Calculated properties

Formula; Method; Remark; Harmonic vibrational heat capacity per unit mass at 500 K [J g⁻¹ K⁻¹]; Harmonic vibrational heat capacity per unit mass at 600 K [J g⁻¹ K⁻¹]
a-Si₀.₂₇C₀.₇₃:H (26 at.% H, ρ = 1.998 g/cm³); r2SCAN+rVV10; a learned potential made the glass; 1.28; 1.41